Computed values

| Compound | Theory | Remark | Em of the substitutional Mg–Al vacancy pair along [1-10] [eV] | Em of the substitutional Mg–Al vacancy pair along [33-2] [eV] |
|---|---|---|---|---|
| Mg diffusion along the Σ11 (113)[1-10] symmetric tilt grain boundary in fcc Al | DFT (r2SCAN) | this method missed its lab check | 0.64 | 1.02 |